Calculated properties

PET-OMat-S (machine-learned potential) gives Ga$_5$Al$_3$Sb$_8$ (P3m1, #156) a lowest optical phonon frequency at Γ (imaginary shown as negative) of 22.75 cm^-1, an isotropic average of the lattice thermal conductivity tensor at room temperature of 17.52 W/m-K, an in-plane (⊥ c) lattice thermal conductivity at room temperature of 19.41 W/m-K, a c-axis κ$_{lat}$ at room temperature of 13.73 W/m-K and an average lattice thermal conductivity of the isotopically pure crystal at room temperature of 17.76 W/m-K.